Formula  Symmetry  Functional  Result
Sr2NiCu  R3m  MACE-MPA-0 (machine-learned potential)  elastic stiffness constant C44 7.77 GPa; Poisson's ratio (Hill) 0.286; longitudinal wave velocity of the polycrystalline aggregate 3.277 km/s; vt (polycrystal) 1.792 km/s; Debye temperature (elastic) 190.2 K
tetragonal In2AlP2As  I-4m2  GFN1-xTB (tight binding)  elastic stiffness constant C44 26.19 GPa; Poisson's ratio (Hill) 0.347; Vickers hardness predicted by an empirical model 3.389 GPa; longitudinal wave velocity of the polycrystalline aggregate 4.664 km/s; vt (polycrystal) 2.259 km/s; Debye temperature (elastic) 259.3 K
trigonal Cd6Zn2Se5Te3  P3m1  PET-OMat-S+D3(BJ) (machine-learned potential)  elastic stiffness constant C44 12.42 GPa; Poisson's ratio (Hill) 0.360; longitudinal wave velocity of the polycrystalline aggregate 3.443 km/s; vt (polycrystal) 1.611 km/s; Debye temperature (elastic) 175.1 K
Cd4SSeTe2  R3m  Stillinger-Weber (force field)  elastic stiffness constant C44 23.65 GPa; Poisson's ratio (Hill) 0.278; longitudinal wave velocity of the polycrystalline aggregate 3.798 km/s; vt (polycrystal) 2.106 km/s; Debye temperature (elastic) 224.9 K
MoNiGe2  P4mm  DFT (PBEsol)  elastic stiffness constant C44 -10.19 GPa; direction-averaged Drude plasma frequency 4.707 eV; ħω_p,ab 5.493 eV; free-carrier plasma energy in the c direction 2.475 eV; directionally averaged resistivity–mean free path product 10.24 10⁻¹⁶ Ω m²; in-plane ρλ product 7.701 10⁻¹⁶ Ω m²
tetragonal TiNbAu  P4/nmm  SevenNet-l3i5 (machine-learned potential)  elastic stiffness constant C44 29.39 GPa; Poisson's ratio (Hill) 0.429; longitudinal wave velocity of the polycrystalline aggregate 3.898 km/s; vt (polycrystal) 1.376 km/s; Debye temperature (elastic) 179.0 K
rhombohedral Ga4PAs2Sb  R3m  GFN1-xTB (tight binding)  elastic stiffness constant C44 23.12 GPa; Poisson's ratio (Hill) 0.324; Vickers hardness predicted by an empirical model 3.560 GPa; longitudinal wave velocity of the polycrystalline aggregate 4.312 km/s; vt (polycrystal) 2.202 km/s; Debye temperature (elastic) 251.8 K
TiNiIrSn  I-4m2  DFT (PBEsol)  elastic stiffness constant C44 79.92 GPa; maximum atom-resolved spin moment 0.457 Bohr magnetons; Poisson's ratio (Hill) 0.363; longitudinal wave velocity of the polycrystalline aggregate 4.893 km/s; vt (polycrystal) 2.268 km/s; Debye temperature (elastic) 309.3 K